[r²SCAN] Sc2AuAl3 (Pmm2): calculated band gap = 0.00 eV